Relaxed structures from a DFT study of these cases:
- C on O's site with added H near the interface of amorphous Al2O3 on amorphous InGa3Zn2O8
- C on O's site near the interface of amorphous Al2O3 on amorphous InGa3Zn2O8

They can include metastable forms and reference structures, such as a clean host or a free molecule. Learned potentials proposed many of the starting structures, and made any amorphous part.

A periodic cell (Al52CGa30HIn10O157Zn20, charge +4, net moment 1 μB), relaxed in r2SCAN:
271
Lattice="11 0 0 0 11 0 0 0 25.3497" pbc="T T T"
Ga 8.432 3.799 0.152
O 0.293 9.921 0.229
O 7.907 9.398 0.251
In 2.586 3.957 0.434
Zn 7.669 0.403 0.713
Zn 3.628 0.755 0.664
Ga 9.633 9.073 0.898
Ga 5.633 5.176 0.975
O 5.981 7.146 0.969
O 8.981 5.35 1.118
O 3.777 5.531 1.136
Ga 3.26 7.324 1.062
O 5.846 3.187 1.218
In 10.955 6.154 1.159
O 1.439 7.748 1.207
O 9.117 2.666 1.486
Zn 0.077 2.878 1.616
O 0.474 0.976 1.712
O 3.049 2.354 1.695
O 3.31 10.15 1.67
Zn 1.457 9.841 1.841
O 9.076 10.532 2.121
O 6.43 0.463 2.196
O 0.843 4.506 2.29
O 9.883 7.75 2.301
Ga 6.078 2.168 2.695
Zn 8.343 6.354 2.707
O 3.956 7.861 2.732
O 6.07 5.419 2.853
Ga 5.694 7.262 2.972
Ga 10.38 0.391 3.08
Zn 8.878 3.494 3.14
In 7.372 9.957 3.333
O 7.341 7.908 3.359
Ga 3.842 9.909 3.382
Ga 2.885 2.074 3.478
O 0.422 9.831 3.574
O 1.125 6.766 3.919
Ga 10.819 8.039 3.881
O 4.703 2.614 3.958
O 2.879 0.389 4.113
O 7.327 2.553 4.056
Zn 4.849 4.719 4.102
Ga 1.292 4.869 4.057
O 9.029 5.103 4.097
O 5.477 9.918 4.229
O 9.993 1.781 4.251
O 1.71 2.959 4.54
Zn 2.975 7.151 4.474
O 3.108 5.16 4.757
O 8.536 10.643 4.962
O 5.001 7.172 5.106
O 3.076 9.011 5.074
Zn 1.638 10.334 5.1
Ga 8.288 1.46 5.251
O 10.133 7.956 5.577
Ga 5.534 2.523 5.654
Zn 10.959 2.773 5.667
Ga 4.915 8.94 5.687
O 6.024 4.362 5.797
O 0.55 4.7 5.842
In 8.098 4.685 5.864
O 6.665 1.238 6.336
O 8.913 2.74 6.535
In 2.527 4.043 6.533
Zn 10.715 6.289 6.562
O 7.069 8.468 6.564
In 9.181 9.513 6.552
O 0.471 10.272 6.618
Zn 5.41 6.115 6.708
O 4.025 2.543 6.758
O 4.893 10.071 7.143
C 6.918 7.398 7.227
O 9.007 5.78 7.306
O 1.033 2.467 7.387
O 1.328 7.02 7.457
Zn 1.429 0.57 7.684
Ga 0.772 8.713 7.706
O 3.922 5.273 7.811
Ga 6.431 10.864 7.814
H 7.599 7.307 8.068
O 8.334 10.904 8.069
Ga 4.305 1.92 8.441
In 7.878 2.424 8.414
O 10.022 8.849 8.421
O 6.903 4.287 8.728
Zn 2.771 6.75 8.716
O 3.159 0.568 8.752
O 6.032 1.423 8.832
O 4.292 7.935 8.835
O 1.938 9.478 8.845
Ga 3.868 9.723 8.789
Ga 0.194 2.775 9.033
Ga 5.163 4.67 9.163
Zn 8.656 5.304 9.168
O 0.048 0.853 9.445
O 9.506 3.359 9.446
O 5.814 9.986 9.609
Ga 9.416 10.915 9.701
O 4.212 3.184 9.759
O 1.439 3.939 9.771
Ga 9.487 7.939 9.949
O 10.223 6.294 10.048
O 7.813 7.157 10.04
In 5.867 7.935 10.216
Zn 1.755 10.963 10.215
O 8.189 1.157 10.444
O 5.074 5.886 10.507
Zn 6.292 0.542 10.696
O 2.203 6.792 10.753
Ga 2.753 3.195 10.868
O 9.7 9.522 10.962
In 0.573 5.344 11.196
O 3.06 9.777 11.157
O 2.195 1.539 11.381
In 9.128 2.626 11.675
Ga 3.755 6.131 11.728
Ga 2.193 8.376 11.922
Zn 7.762 6.39 11.979
O 5.188 1.139 12.121
O 10.947 3.506 12.075
O 8.19 4.535 12.124
O 3.138 4.435 12.18
O 6.091 7.546 12.223
Zn 3.602 0.155 12.456
O 10.195 0.96 12.761
Ga 0.965 1.404 12.807
O 0.613 8.356 12.93
Ga 9.874 9.232 12.859
O 3.446 7.456 12.979
O 8.565 7.929 13.055
O 0.576 5.663 13.266
O 1.93 10.921 13.437
Ga 6.169 1.854 13.477
O 8.019 2.133 13.59
O 5.994 3.693 13.627
Ga 6.821 8.503 13.608
Zn 4.134 4.071 13.776
Al 7.83 4.101 13.817
O 6.654 10.293 13.826
Al 0.17 4.048 13.87
O 1.355 2.697 13.987
Al 0.707 7.085 14.245
O 9.755 10.068 14.487
Ga 9.424 0.96 14.608
O 9.523 4.015 14.576
O 7.513 5.654 14.729
Al 3.778 7.519 14.82
O 4.244 5.723 14.946
O 5.826 7.678 15.047
O 3.446 9.329 15.046
Al 2.058 10.46 15.12
O 5.537 1.443 15.197
O 2.112 6.826 15.223
O 10.384 7.31 15.344
Al 6.51 10.957 15.427
O 3.305 3.452 15.503
Al 5.907 5.843 15.59
Al 8.809 6.53 15.679
Al 1.517 2.501 15.779
O 0.849 4.303 15.75
Al 2.543 5.153 15.803
O 10.57 1.926 15.869
O 8.118 0.435 15.97
O 2.355 0.949 16.001
Al 10.011 9.017 15.971
O 0.758 9.642 16.027
O 8.318 8.253 16.062
Al 4.817 2.776 16.203
Al 9.855 3.595 16.363
O 5.869 4.189 16.464
O 5.799 9.828 16.54
Al 6.671 8.248 16.732
Al 4.134 9.376 16.698
O 9.072 5.236 16.907
O 4.101 7.649 16.927
O 8.173 2.929 16.973
O 6.763 6.415 17.157
Al 7.39 4.485 17.35
Al 8.078 1.28 17.524
O 2.622 5.324 17.552
O 2.999 10.205 17.637
O 4.38 2.002 17.675
O 1.639 2.583 17.719
Al 1.25 9.641 17.75
Al 2.781 1.041 17.889
Al 2.962 6.988 18.094
O 10.282 9.136 18.076
O 10.448 3.515 18.173
O 1.494 7.965 18.224
O 6.631 0.671 18.332
Al 1.317 4.33 18.352
O 9.48 0.856 18.512
Al 0.042 1.828 18.518
O 6.989 8.573 18.458
O 1.023 0.23 18.554
O 0.263 5.729 18.74
Al 7.371 6.868 18.929
Al 10.851 7.455 18.877
Al 9.566 5.051 18.977
O 7.626 4.821 19.076
O 9.13 6.884 19.109
Al 5.216 1.612 19.204
Al 9.564 10.27 19.339
Al 6.499 10.102 19.354
O 3.476 0.971 19.663
O 3.617 6.818 19.7
O 4.868 9.369 19.672
O 2.09 4.2 20.018
O 6.032 2.96 20.133
O 6.092 6.476 20.096
O 0.606 1.916 20.23
O 8.068 10.112 20.237
Al 1.151 0.165 20.444
Al 6.245 4.74 20.527
O 5.781 0.496 20.611
Al 5.037 7.853 20.65
O 2.291 9.761 20.598
O 9.844 4.626 20.702
Al 3.083 5.511 20.711
O 0.286 7.557 20.681
O 10.616 10.273 20.727
Al 3.968 10.547 20.672
Al 1.508 3.007 21.216
O 4.468 4.689 21.443
Al 6.624 1.839 21.474
Al 0.097 5.702 21.537
Al 1.918 8.261 21.572
O 1.809 6.349 21.67
O 6.349 8.573 21.683
O 8.319 2.303 21.928
O 3.722 8.082 21.936
Al 7.714 9.565 21.897
O 7.265 4.884 22.038
Al 8.877 4.099 22.113
O 1.148 0.42 22.243
O 2.857 2.428 22.242
O 0.683 4.059 22.349
O 4.059 10.884 22.505
Al 10.754 10.201 22.564
Al 4.246 3.432 22.686
O 9.234 9.068 22.682
O 5.731 2.494 22.848
O 9.936 6.063 22.772
O 7.201 0.071 22.87
Al 2.63 0.808 23.033
O 0.954 8.856 23.023
Al 8.533 1.312 23.418
Al 6.7 5.764 23.485
Al 9.361 7.49 23.519
Al 4.328 7.894 23.56
Al 5.496 10.761 23.587
O 5.133 6.389 23.683
O 10.064 0.487 23.822
O 9.4 3.738 23.849
Al 0.161 3.986 24.008
O 7.711 7.12 24.032
O 5.476 9.114 24.253
O 4.144 3.51 24.445
O 2.198 0.552 24.682
O 2.953 8.003 24.671
O 7.632 1.941 24.818
Al 5.801 2.609 24.764
O 6.762 4.532 24.815
Al 1.134 8.418 24.776
O 5.218 0.883 24.911
O 0.621 2.612 25.023
O 1.037 5.187 24.952
O 10.364 7.713 24.966
Al 6.736 8.178 25.101
Al 0.484 0.772 25.162

A periodic cell (Al52CGa30HIn10O157Zn20, charge +4, net moment 1 μB), relaxed in r2SCAN:
271
Lattice="11 0 0 0 11 0 0 0 25.3497" pbc="T T T"
Ga 8.482 3.669 0.082
O 7.896 9.343 0.164
O 0.291 9.87 0.256
In 2.655 3.966 0.441
Zn 3.641 0.696 0.731
Zn 7.511 0.272 0.759
Ga 9.604 9.088 0.833
O 6.466 6.938 1.037
Ga 5.71 5.199 1.08
O 8.999 5.232 1.125
In 10.939 6.134 1.127
O 3.843 5.544 1.16
Ga 3.244 7.311 1.163
O 5.856 3.227 1.271
O 1.428 7.705 1.291
O 9.227 2.625 1.462
Zn 0.195 2.813 1.589
O 0.479 0.903 1.712
O 2.998 2.338 1.722
O 3.318 10.102 1.782
Zn 1.444 9.844 1.889
O 8.972 10.491 2.13
O 9.798 7.746 2.201
O 6.366 0.471 2.341
O 0.775 4.502 2.331
Zn 8.104 6.582 2.323
Ga 6.13 2.223 2.746
Zn 9.038 3.891 2.809
O 3.976 7.783 2.833
Ga 10.296 0.373 3.043
O 5.96 5.425 3.056
Ga 2.824 2.028 3.504
Ga 5.628 7.234 3.522
O 7.304 7.919 3.521
Ga 3.826 9.868 3.516
In 7.261 9.958 3.497
O 0.331 9.802 3.563
Ga 10.594 8.069 3.842
O 7.489 2.731 3.931
O 4.674 2.564 3.967
O 9.014 5.35 3.989
Zn 4.627 4.617 4.092
Ga 1.191 4.812 4.1
O 0.882 6.749 4.099
O 2.828 0.362 4.175
O 10.076 1.711 4.292
Zn 2.788 7.145 4.498
O 5.387 9.734 4.465
O 1.704 2.96 4.598
O 2.972 5.206 4.799
O 8.532 10.672 4.989
Ga 8.341 1.512 5.137
O 2.91 8.955 5.104
Zn 1.504 10.343 5.099
In 7.857 4.441 5.334
O 4.972 7.168 5.312
O 9.929 8.039 5.556
Ga 5.326 2.439 5.722
Zn 10.881 2.745 5.752
O 5.866 4.26 5.812
O 0.422 4.68 5.881
H 7.531 7.231 5.98
O 6.635 1.232 6.097
Ga 4.57 8.89 6.05
Zn 10.915 6.493 6.174
O 8.815 2.872 6.43
In 2.418 4.038 6.632
In 9.117 9.627 6.704
O 0.493 10.302 6.702
O 3.895 2.488 6.843
Zn 5.349 5.997 6.787
C 7.377 6.613 6.892
O 4.56 10.469 7.082
O 8.422 6.044 7.29
O 1.361 7.049 7.384
O 7.096 9.177 7.375
Ga 6.356 10.866 7.401
O 0.952 2.514 7.452
Zn 1.408 0.631 7.743
O 3.854 5.188 7.813
Ga 0.823 8.731 7.758
O 4.273 8.066 7.91
O 8.721 0.322 8.07
In 7.936 2.348 8.405
O 10.069 8.78 8.399
Ga 4.327 1.862 8.514
O 6.067 1.246 8.69
Zn 2.869 6.803 8.694
Ga 3.805 9.836 8.77
O 3.028 0.683 8.894
O 6.926 4.195 8.855
O 1.98 9.438 8.937
In 6.119 7.972 9.042
Ga 0.257 2.824 9.181
Ga 5.185 4.682 9.177
O 9.522 3.371 9.432
Zn 8.568 5.216 9.404
O 0.132 0.944 9.656
Ga 9.46 0.048 9.786
O 4.362 3.164 9.81
O 1.568 3.989 9.781
O 5.422 9.807 9.774
O 7.796 7.175 9.929
Ga 9.491 7.94 9.914
O 4.967 6.296 10.011
O 10.164 6.259 10.091
Zn 1.756 0.041 10.35
O 8.126 1.156 10.543
Zn 6.247 0.384 10.619
O 2.274 6.911 10.657
Ga 2.905 3.316 10.93
O 9.667 9.538 10.924
In 0.724 5.454 11.146
O 2.951 9.854 11.261
O 2.31 1.69 11.494
In 9.116 2.66 11.692
Ga 4.247 6.442 11.759
Zn 7.65 6.377 11.843
Ga 2.154 8.37 11.889
O 10.938 3.606 11.994
O 3.461 4.688 12.043
O 5.222 1.114 12.079
O 8.112 4.534 12.07
O 5.915 7.09 12.356
Zn 3.624 0.175 12.517
O 10.215 1.08 12.782
Ga 1.002 1.466 12.82
Ga 9.769 9.17 12.803
O 8.387 7.933 12.907
O 0.534 8.346 12.872
O 3.375 7.533 13.027
O 0.688 5.676 13.23
Ga 6.128 1.915 13.427
Ga 6.633 8.36 13.537
O 1.912 10.986 13.488
O 7.983 2.172 13.595
O 5.947 3.737 13.654
Al 0.149 4.094 13.791
Al 7.788 4.139 13.796
Zn 4.074 4.192 13.78
O 6.515 10.149 13.795
O 1.356 2.787 13.98
Al 0.706 7.106 14.195
O 9.68 10.08 14.392
O 9.51 4.074 14.516
Ga 9.401 1.002 14.576
O 7.472 5.658 14.755
Al 3.699 7.542 14.861
O 4.171 5.753 15.028
O 5.501 1.431 15.143
O 5.768 7.669 15.103
O 3.393 9.35 15.1
Al 2.014 10.486 15.149
O 10.316 7.336 15.21
O 2.039 6.861 15.274
Al 6.457 10.919 15.354
O 3.265 3.485 15.528
Al 5.859 5.841 15.62
Al 8.783 6.536 15.658
Al 1.498 2.538 15.779
O 0.777 4.329 15.757
Al 2.459 5.179 15.847
O 8.07 0.438 15.918
O 10.559 1.959 15.855
Al 9.955 9.033 15.852
O 2.318 0.973 16.028
O 0.667 9.68 16.026
O 8.302 8.258 16.064
Al 4.792 2.768 16.174
Al 9.909 3.67 16.32
O 5.857 4.174 16.476
O 5.771 9.848 16.56
Al 6.651 8.261 16.729
Al 4.102 9.384 16.737
O 9.095 5.273 16.891
O 8.222 2.954 16.954
O 4.055 7.659 16.976
O 6.75 6.414 17.171
Al 7.407 4.491 17.321
Al 8.076 1.294 17.477
O 2.476 5.356 17.605
O 4.376 1.975 17.652
O 2.933 10.187 17.662
O 1.631 2.599 17.75
Al 1.161 9.623 17.755
Al 2.755 1.036 17.892
Al 2.916 7.003 18.136
O 10.502 3.615 18.192
O 1.403 7.911 18.173
O 10.257 9.157 18.161
O 6.652 0.691 18.35
O 9.468 0.903 18.511
Al 0.043 1.854 18.524
Al 1.318 4.318 18.509
O 6.997 8.574 18.457
O 0.999 0.23 18.568
Al 7.361 6.862 18.914
Al 10.807 7.509 18.995
O 7.608 4.792 19.066
Al 9.52 4.999 19.084
O 9.123 6.827 19.121
Al 5.212 1.616 19.188
O 0.293 5.723 19.32
Al 6.513 10.104 19.345
Al 9.558 10.321 19.364
O 3.48 0.979 19.67
O 3.628 6.818 19.716
O 4.895 9.362 19.711
O 2.224 4.138 20.083
O 6.107 6.469 20.11
O 0.644 1.923 20.228
O 5.992 2.959 20.166
O 8.063 10.104 20.266
Al 1.194 0.17 20.449
Al 6.244 4.736 20.531
O 5.77 0.493 20.621
O 9.763 4.354 20.727
Al 5.044 7.838 20.679
O 0.301 8.034 20.657
O 2.357 9.794 20.663
Al 4.015 10.569 20.7
Al 3.08 5.557 20.796
O 10.624 10.338 20.751
Al 1.622 2.917 21.239
Al 0.152 5.477 21.353
Al 6.59 1.823 21.486
O 4.483 4.742 21.549
O 1.723 6.386 21.599
Al 1.923 8.257 21.587
O 6.346 8.52 21.747
Al 7.724 9.503 21.917
O 8.285 2.173 21.99
O 7.258 4.803 22.043
O 3.732 7.982 21.994
Al 8.824 3.934 22.119
O 1.169 0.451 22.265
O 2.943 2.354 22.284
O 0.775 3.989 22.326
O 10.059 6.092 22.55
Al 10.788 10.189 22.576
O 4.105 10.831 22.563
Al 4.282 3.411 22.714
O 9.276 9.058 22.669
O 5.743 2.443 22.892
O 7.191 10.957 22.942
Al 2.665 0.743 23.076
O 1.017 8.895 23.075
Al 9.479 7.436 23.403
Al 8.498 1.153 23.46
Al 6.767 5.69 23.509
Al 4.334 7.866 23.626
Al 5.513 10.699 23.672
O 10.078 0.429 23.848
O 9.457 3.759 23.814
O 5.288 6.461 23.9
O 7.841 7.032 23.943
Al 0.226 3.938 23.974
O 5.471 9.064 24.362
O 4.181 3.496 24.471
O 2.232 0.469 24.727
Al 5.835 2.613 24.796
O 6.811 4.411 24.788
O 2.962 7.955 24.752
Al 1.151 8.388 24.801
O 7.658 1.862 24.864
O 10.416 7.644 24.917
O 5.266 0.854 25.002
O 0.66 2.551 24.988
O 1.069 5.125 24.976
Al 6.79 8.022 25.017
Al 0.498 0.72 25.157

A periodic cell (Al52CGa30HIn10O157Zn20, charge +4, net moment 1 μB), relaxed in r2SCAN:
271
Lattice="11 0 0 0 11 0 0 0 25.3497" pbc="T T T"
Ga 8.447 3.795 0.121
O 7.894 9.367 0.282
O 0.362 9.885 0.308
In 2.618 3.911 0.407
Zn 7.608 0.348 0.716
Zn 3.657 0.657 0.71
O 5.695 7.148 0.818
Ga 9.65 9.089 0.901
Ga 5.646 5.204 1.012
O 9.024 5.358 1.049
Ga 3.517 7.296 1.073
O 5.843 3.197 1.232
In 0.021 6.162 1.167
O 3.772 5.416 1.288
O 1.584 7.689 1.264
O 9.185 2.656 1.41
Zn 0.14 2.868 1.575
O 3.015 2.296 1.689
O 0.512 0.977 1.752
O 3.397 10.094 1.817
Zn 1.544 9.676 1.912
O 9.084 10.513 2.152
O 6.433 0.436 2.273
O 0.821 4.504 2.338
O 9.915 7.757 2.277
Zn 8.365 6.358 2.592
Ga 6.127 2.169 2.684
O 6.054 5.443 2.926
O 4.003 7.757 2.886
Ga 10.405 0.372 3.093
Zn 9.039 3.501 3.05
O 7.353 7.896 3.178
In 7.372 9.934 3.409
Ga 2.801 1.972 3.454
Ga 5.699 7.234 3.46
Ga 3.938 9.863 3.546
O 0.453 9.816 3.618
Zn 4.608 4.534 3.778
O 4.653 2.515 3.874
Ga 10.684 8.102 3.909
O 7.403 2.679 3.963
O 9.076 5.127 3.991
Ga 1.233 4.825 4.1
O 0.923 6.741 4.099
O 2.925 0.345 4.22
O 10.014 1.805 4.231
Zn 2.768 7.203 4.354
O 5.536 9.712 4.426
O 1.757 2.973 4.583
O 3.102 5.258 4.796
O 8.581 10.666 4.975
Ga 8.273 1.492 5.17
O 3.105 8.905 5.16
Zn 1.677 10.275 5.175
O 5.404 7.193 5.352
In 7.759 4.596 5.46
Ga 5.292 2.403 5.637
O 9.948 8.007 5.579
O 5.721 4.221 5.69
Zn 10.753 2.815 5.777
O 0.464 4.677 5.865
O 6.604 1.224 6.121
Ga 4.839 8.864 6.074
Zn 4.651 5.789 6.292
Zn 10.857 6.426 6.335
O 8.784 2.853 6.43
In 2.359 3.888 6.61
In 9.011 9.523 6.681
O 0.54 10.29 6.686
O 3.875 2.417 6.802
C 8.015 6.027 7.103
O 4.625 10.47 7.074
O 6.991 9.101 7.304
O 0.866 2.5 7.455
O 1.289 7.069 7.484
Ga 6.426 10.878 7.483
O 9.104 6.306 7.594
H 7.114 6.517 7.564
Zn 1.384 0.641 7.734
O 3.719 5.131 7.81
Ga 0.794 8.773 7.791
O 4.315 8.032 7.907
O 8.557 0.26 8.031
In 7.92 2.382 8.384
Ga 4.325 1.843 8.482
O 10.041 8.944 8.482
O 6.069 1.293 8.725
Zn 2.85 6.843 8.706
Ga 3.815 9.831 8.693
O 6.958 4.293 8.803
O 3.011 0.675 8.864
O 2.016 9.391 8.96
Ga 5.173 4.697 9.088
In 6.083 7.977 9.139
Ga 0.234 2.784 9.223
O 9.493 3.306 9.495
O 0.101 0.88 9.609
Ga 9.436 10.938 9.713
O 4.354 3.181 9.751
O 1.54 3.957 9.8
O 5.414 9.849 9.754
Zn 8.552 5.076 9.922
Ga 9.479 7.905 9.912
O 4.938 6.27 9.98
O 7.773 7.184 9.984
Zn 1.765 0.011 10.334
O 10.156 6.267 10.277
O 8.14 1.075 10.531
Zn 6.246 0.403 10.636
O 2.317 6.918 10.701
Ga 2.921 3.288 10.906
O 9.644 9.499 10.957
In 0.779 5.439 11.196
O 2.944 9.851 11.296
O 2.281 1.677 11.472
In 9.134 2.533 11.711
Ga 4.165 6.463 11.725
Zn 7.582 6.462 11.934
Ga 2.13 8.393 11.947
O 10.888 3.602 12.009
O 8.109 4.575 11.967
O 3.424 4.679 12.024
O 5.187 1.161 12.059
O 5.832 7.203 12.286
Zn 3.635 0.164 12.534
O 10.233 1.025 12.808
Ga 1.016 1.447 12.838
Ga 9.749 9.163 12.826
O 0.51 8.328 12.909
O 8.328 7.97 12.973
O 3.332 7.522 13.066
O 0.713 5.652 13.276
Ga 6.112 1.942 13.408
O 7.974 2.188 13.543
Ga 6.562 8.425 13.529
O 1.925 10.981 13.507
O 5.959 3.773 13.579
Al 7.791 4.161 13.736
Al 0.122 4.08 13.797
Zn 4.082 4.207 13.755
O 6.453 10.214 13.764
O 1.332 2.787 13.985
Al 0.703 7.092 14.235
O 9.683 10.059 14.426
O 9.487 4.073 14.507
Ga 9.41 0.966 14.598
O 7.466 5.684 14.693
Al 3.692 7.555 14.887
O 4.175 5.764 15.004
O 5.489 1.471 15.125
O 5.759 7.686 15.085
O 3.395 9.362 15.113
O 10.307 7.318 15.243
Al 2.016 10.491 15.174
O 2.036 6.867 15.32
Al 6.429 10.951 15.342
O 3.265 3.487 15.488
Al 5.864 5.853 15.594
Al 8.752 6.542 15.668
O 10.535 1.951 15.832
Al 1.475 2.539 15.782
O 0.781 4.317 15.815
Al 2.486 5.175 15.833
O 8.047 0.447 15.895
Al 9.963 9.019 15.895
O 2.309 0.991 16.029
O 0.677 9.676 16.049
O 8.297 8.267 16.086
Al 4.775 2.786 16.173
Al 9.851 3.633 16.332
O 5.847 4.19 16.442
O 5.767 9.861 16.535
Al 6.639 8.274 16.728
Al 4.103 9.408 16.755
O 8.162 2.928 16.935
O 9.044 5.246 16.875
O 4.07 7.681 16.971
O 6.747 6.422 17.143
Al 7.376 4.475 17.328
Al 8.049 1.273 17.476
O 2.599 5.331 17.58
O 4.365 2.006 17.657
O 1.6 2.598 17.746
O 2.933 10.232 17.656
Al 1.179 9.652 17.784
Al 2.746 1.068 17.905
Al 2.928 7 18.116
O 10.402 3.524 18.184
O 10.273 9.138 18.153
O 6.622 0.672 18.33
O 1.466 7.977 18.254
Al 1.281 4.342 18.359
O 9.445 0.858 18.49
Al 0.002 1.846 18.548
O 6.955 8.577 18.457
O 0.976 0.247 18.594
O 0.231 5.739 18.754
Al 7.346 6.87 18.915
Al 10.819 7.465 18.911
Al 9.54 5.049 18.994
O 7.611 4.807 19.059
O 9.098 6.877 19.126
Al 5.212 1.613 19.189
Al 6.484 10.106 19.362
Al 9.548 10.29 19.364
O 3.473 0.991 19.665
O 3.601 6.822 19.715
O 4.842 9.375 19.665
O 2.066 4.206 20.025
O 6.043 2.944 20.134
O 6.078 6.464 20.089
O 8.051 10.108 20.25
O 0.568 1.929 20.265
Al 1.109 0.179 20.48
Al 6.241 4.729 20.518
O 5.772 0.486 20.61
Al 5.024 7.85 20.639
O 2.261 9.785 20.619
O 9.835 4.63 20.724
Al 3.074 5.504 20.714
O 0.265 7.553 20.717
Al 3.948 10.555 20.671
O 10.577 10.298 20.778
Al 1.506 3.013 21.225
O 4.459 4.65 21.409
Al 6.63 1.817 21.467
Al 0.089 5.707 21.565
Al 1.911 8.269 21.584
O 1.81 6.354 21.685
O 6.344 8.56 21.67
O 8.326 2.265 21.937
O 3.711 8.117 21.926
Al 7.715 9.541 21.905
O 7.269 4.856 22.037
Al 8.871 4.052 22.106
O 1.127 0.425 22.288
O 2.847 2.421 22.261
O 0.694 4.067 22.359
O 4.056 10.899 22.508
Al 10.75 10.182 22.606
Al 4.257 3.412 22.669
O 9.23 9.041 22.715
O 9.95 6.05 22.826
O 7.209 0.051 22.881
O 5.734 2.458 22.851
Al 2.624 0.8 23.055
O 0.978 8.855 23.064
Al 8.541 1.287 23.443
Al 6.703 5.755 23.474
O 5.121 6.351 23.54
Al 4.35 7.879 23.527
Al 9.366 7.473 23.569
Al 5.497 10.768 23.576
O 9.415 3.683 23.833
O 10.06 0.439 23.892
Al 0.173 3.957 24.01
O 7.702 7.105 24.08
O 5.483 9.117 24.221
O 4.168 3.501 24.434
O 2.24 0.493 24.714
O 3.015 7.961 24.692
O 7.62 1.92 24.836
Al 5.805 2.599 24.77
O 6.766 4.537 24.827
Al 1.209 8.392 24.812
O 5.24 0.858 24.947
O 0.674 2.57 25
O 1.054 5.14 24.978
O 10.412 7.713 24.994
Al 6.695 8.173 25.115
Al 0.526 0.726 25.209
